Computed values

Q: What does HSE06 give for InAlGaP2Sb [Cm]?
A: The energy of mixing from InGa2P2Sb and InAl2P2Sb in the Cm structure is 9.322 meV/atom.

Task: estimate the rSCAN result for GaAl₃In₂P₄Sb₂ [Cm] (remark: doubtful: it includes the strain energy of another functional's geometry).
Answer: energy of mixing from InGa2P2Sb and InAl2P2Sb in the Cm structure 1.597 meV/atom